Computed values

We ran rev-vdW-DF2 on the band of the antisymmetric C-H stretch of CH3 bonded to N (the highest in wavenumber of 3 such; 2 modes per cell) at the reacting site after the step Ti(NMe2)4 → Ti(NMe2)3* + NMe2* on clean (111) surface of iridium (cell area 1.0 nm²) (remark: the product may have lower forms) and found that its mean length of the stretching bonds is 1.097 Å.
We ran binary-encounter-Bethe (BEB) theory on G0W0 levels//ωB97X-D3(BJ) on gaseous BH(OtBu) (name: (tert-butoxo)hydridoboron) (remark: this method missed its lab check) and found that its peak total electron-impact ionization cross section is 15.3 Å².
When a near-interface V_Ga at HfO2/GaN(0001) (6.1 Å from interface 1 on the GaN side, GaN (0001) (Ga face) meets HfO2, 4 N bonded site, E_F − E_VBM(GaN) = 0, elemental reference α-Ga) is calculated with HISS (remark: one site in one model; not converged with the cell's size; a hybrid's energy for a metal is a doubtful reference; not checked against measurements), the formation energy (charge -3) is 14.16 eV.
We ran RPBE on Mn diffusion along the Σ17 (410)[001] symmetric tilt grain boundary in fcc Cu (remark: the same calculation in r2SCAN missed its lab check) and found that its segregation energy from its most stable site in bulk Cu (negative if bound) is -0.38 eV.
When a C atom (in C12H15Ru; bonded to H, 2 C and Ru; one of 7 alike) of reacted (benzene)(1,3-cyclohexadiene)ruthenium (turned into C12H15Ru (with H from the slab, on Si)) on Si0.5Ge0.5(100)-(2×1), with one H on each dimer atom (coverage 0.82 per nm²) is calculated with r2SCAN ΔSCF on r2SCAN+rVV10 geometries (remark: not checked against measurements; one random arrangement of the alloy; other products may be lower), the core-level C 1s binding-energy shift (relative to C bonded to H, 2 C and Ru in gaseous Ru(C6H6)(chd), a weighted mean over 10 such atoms) is -0.45 eV, the initial-state part of the C 1s shift (relative to C bonded to H, 2 C and Ru in gaseous Ru(C6H6)(chd), a weighted mean over 10 such atoms) is 1.12 eV and the final-state (screening) part of the C 1s shift (relative to C bonded to H, 2 C and Ru in gaseous Ru(C6H6)(chd), a weighted mean over 10 such atoms) is -1.57 eV.
When the removal of one surface atom as NH3(g) on surface formed by adsorbing HCl on bare AlN(10-10) at an areal density of 9.7 nm⁻² (0.93 nm² surface cell) is calculated with RPBE//r2SCAN+rVV10 (remark: not checked against measurements; a rebuilt layer, which a real surface needn't reach; an upper bound), the removal energy (at the easiest site found, with any ligands taken from the surface) is 3.97 eV.
When Re on Al's site in α-Al2O3 [R-3c] (net spin 1 μB at charge -1 and 0 μB at charge -2) is calculated with HSE06 + one-dimensional multiphonon theory (remark: such values missed their lab check badly, and real capture can be far faster), the direct multiphonon capture cross-section at 300 K (electron capture at charge -1) is 1.1e-18 cm², the direct multiphonon capture cross-section at 150 K (electron capture at charge -1) is 3.1e-19 cm², the direct multiphonon capture cross-section at 450 K (electron capture at charge -1) is 1.7e-18 cm², the direct multiphonon capture coefficient at 300 K (electron capture at charge -1) is 2e-11 cm³/s and the activation energy of the capture cross-section near 300 K (electron capture at charge -1) is 0.04 eV.
We ran r2SCAN ΔSCF on r2SCAN+rVV10 geometries on a surface Hf atom (bonded to 5 O, and to N of the adsorbate; 0.8 Å below the adsorbate-free surface's top heavy atom) beside intact adsorbed HNMe2 on bare, unpassivated (001) surface of the monoclinic polymorph of HfO2 (0.95 nm⁻² coverage) (remark: its lab check passed, but had no case like this; the surface is metastable, as it has a lower form; less sure for a transition metal in a compound) and found that its core-level Hf 4f7/2 binding-energy shift (relative to the substrate's own line) is -0.01 eV, its initial-state part of the Hf 4f7/2 shift (relative to the substrate's own line) is -0.12 eV and its final-state (screening) part of the Hf 4f7/2 shift (relative to the substrate's own line) is 0.11 eV.
When V_O near an interface of HfO2/SiO2/Si(110) (0.1 Å into the amorphous HfO2 from interface 2, the first interface of SiO2 with HfO2, at a site bonded to 2 Hf + 1 Si) is calculated with HSE06 (remark: one site in one model), the net spin moment (charge state +2) is 0.00 μB and the shortest distance across the vacancy, Hf-Hf (charge state +2) is 3.77 Å.
We ran r2SCAN+rVV10 on H2O2 on θ-TaN(0001) with a full NH layer in place of the next N layer (1.12 intact molecules per nm²) (remark: an idealized termination) and found that its shortest hydrogen bond (O-H···N, from the adsorbate's H to the acceptor) is 2.09 Å, its largest change in O-H bond length on adsorption is 0.016 Å and its largest change in O-O bond length on adsorption is 0.002 Å.
We ran transition-state theory on HSE06-D3(BJ)//r2SCAN+rVV10 with a CCSD(T) cluster correction on the reaction O-SiHCl(OH)* + H2O → O-SiH(OH)2* + HCl (co-reactant's ligand exchange; following O-H* + SiHCl3 → O-SiHCl2* + HCl and then O-SiHCl2* + H2O → O-SiHCl(OH)* + HCl; the grafted Si is bonded to one O of the surface) on (101) surface of α-cristobalite SiO2 with 4.9 Q³ silanols per nm² (1.63 nm² supercell) (remark: r2SCAN+rVV10 missed its lab check on barriers; a higher saddle may lie on the way; this method's largest rise lies between other states) and found that its log10 of the rate constant of crossing the barrier in s⁻¹ (from the adsorbed state, 300 °C) is 2.0 and its log10 of the rate constant of crossing the barrier in s⁻¹ (from the adsorbed state, 400 °C) is 3.5.
We ran r²SCAN on an O atom (bonded to 1 In and 2 Ga; 2.62 Å from the defect) at an O vacancy holding one H (charge +1; as H on metal; the missing O was bonded to 1 In and 2 Ga; nearest metals Ga at 1.7 Å, In at 2.0 Å, Ga at 2.6 Å, Ga at 3.3 Å and In at 3.4 Å) in amorphous In-Ga-O with In:Ga = 1:2 (remark: such values missed their lab check; a learned potential made the glass) and found that its quadrupole coupling C_Q of ¹⁷O is 4.45 MHz and its field-gradient asymmetry η is 0.80.
When an adlayer of Cp on Mo/Si-terminated tetragonal MoSi2(110) (surface cell area 1.61 nm²) is calculated with rev-vdW-DF2, the work function (2.5 per nm²) is 3.80 eV, the mean Bader charge per adsorbate (2.5 per nm²) is -0.74 e, the work function (3.1 per nm²) is 4.05 eV, the mean Bader charge per adsorbate (3.1 per nm²) is -0.77 e, the work function (3.7 per nm²) is 4.29 eV and the mean Bader charge per adsorbate (3.7 per nm²) is -0.86 e.
When B on N's site next to N on B's site in h-BN [P63/mmc] (at the measured lattice, charge -1, spin 1/2, about C1 symmetry, nucleus: B with 3 N at 1.41 to 1.43 Å, 2.37 Å from the atom with the most spin) is calculated with HSE06 (remark: this charge is never the stable one), the quadrupole coupling eQVzz/h of ¹¹B is 3.70 MHz, the field-gradient asymmetry η is 0.05, the net spin on the atom (in its Voronoi cell) is 0.034 electrons, the net s spin on the atom (in its PAW sphere) is 0.001 electrons and the net p spin on the atom (in its PAW sphere) is 0.019 electrons.
We ran HSE06 on r2SCAN geometries on a Ga atom (neighbours O at 1.82, 1.87 and 1.89 Å; nearest metal Zn at 2.79 Å; 2.0 Å from the defect) with the most spin in its sphere at an O vacancy (charge +1; the missing O was bonded to 1 In and 2 Ga; nearest metals In at 1.4 Å, Ga at 2.0 Å, Ga at 2.4 Å, In at 3.3 Å and Zn at 3.5 Å) in amorphous In-Ga-Zn oxide (In:Ga:Zn = 2:3:1) (remark: not checked against measurements; a learned potential made the glass; this method's Ga and In couplings were 30 to 70% too small in two measured radicals; the isotropic part lacks core polarization; this form is never the stable one in HSE06) and found that its isotropic ⁶⁹Ga hyperfine coupling is 1355 MHz, its principal ⁶⁹Ga hyperfine value (smallest in size) is 1291 MHz, its principal ⁶⁹Ga hyperfine value (middle in size) is 1292 MHz and its principal ⁶⁹Ga hyperfine value (largest in size) is 1482 MHz.
We ran r²SCAN on Sc substituting for Si complexed with S substituting for C (Sc_Si–S_C) in 4H-SiC (4H polytype, charge +1, on the C site with 4 Si at 1.89 Å and the Si site with 4 C at 1.88 to 1.89 Å, atom: C with 3 Si at 1.82 to 1.85 Å and 1 Sc at 2.07 Å, 2.1 Å from the defect) and found that its Bader charge of C (ground state) is -2.61 e and its change in the Bader charge of C (from the perfect crystal) is 0.12 e.
When the reaction CHOH* → CH* + OH* on Al/Cu-terminated θ-CuAl2(101) is calculated with rev-vdW-DF2 (remark: this method missed its lab check), the activation barrier from the adsorbed reactant is 0.37 eV.
When a Si dangling bond (backed by three N) with P in place of the Si near the interface of SiO2 on Si3N4 (model 2) (2.3 Å into the a-Si3N4 from interface 1) is calculated with HISS (remark: one site in one model; the defect moves or rebonds away from this site; its depth differs with its charge; the same calculation in HSE06 missed its lab check), the transition level above valence band of amorphous Si3N4 (0/-2) is 3.77 eV.
When the OCCHCO/Rh(100) adsorption system is calculated with rev-vdW-DF2, the net Bader charge on the adsorbate is -0.72 e, the work function change on adsorption (one adsorbate per 1.16 nm²) is 0.13 eV and the highest harmonic wavenumber of the adsorbate is 3018 cm-1.
When InSb (F-43m) with Si on 3.12% of the Sb sites (4.5×10²⁰ cm⁻³) (periodic array of neutral dopants, at the undoped r2SCAN+rVV10 lattice, no spin-orbit coupling) is calculated with r²SCAN (remark: the same calculation in HSE06 missed its lab check), the rise of the absorption edge is 0.403 eV, the optical effective mass of the holes is 0.378 m_e and the unscreened plasma energy is 1.28 eV.
We ran rev-vdW-DF2 on the transition state for diffusion of P into the Si-terminated C54-TiSi2(111) surface (axes a < b < c, 1.5 P atoms/nm², between its most stable site on the surface and that up to 2.15 Å deep) (remark: the clean surface is partly reconstructed; the saddle leads to a state with a displaced host atom) and found that its largest displacement of a host atom is 1.91 Å and its strain energy of the host lattice is 3.86 eV.
When the aqueous cleavage of the Si-N bond of Si(NH2)2F-NHSiH3 (a cluster model of silicon nitride) by H3PO4 with H3O⁺ (3 further explicit waters, etchant at 1 mol/L, its parts already together, associative path) is calculated with r2SCAN-D4/SMD//B3LYP-D4 (remark: this method missed its lab check), the Gibbs energy of the fourth transition state relative to the separated reactants (H transfer, 25 °C) is -82.5 kJ/mol and the Gibbs energy of the sixth transition state relative to the separated reactants (Si-N breaks, 25 °C) is -83.7 kJ/mol.
We ran r2SCAN+rVV10 on r2SCAN geometries on an extra Ni atom in amorphous WO3 (charge +2, mean over cells) (remark: not checked against measurements; a learned potential made the glass) and found that its barrier to migrate 10 Å from its lowest site is 2.00 eV.
When the aqueous cleavage of the Si-B bond of SiH2(OH)-BH3⁻ (a cluster model of boron-doped silicon) by HF2⁻ with NH4⁺ (explicit solvation by 3 extra waters, 1 molar etchant in preassociated form, direct channel, not via an adduct) is calculated with ωB97M-V/SMD//B3LYP-D4 (remark: this method missed its lab check; the change with temperature is unreliable), the Gibbs energy barrier at 80 °C (largest rise from the reactants or any minimum reached first) is 103.3 kJ/mol and the log10 of the Eyring rate per bond in s⁻¹ (80 °C, 1 mol/L of preassociated etchant) is -2.4.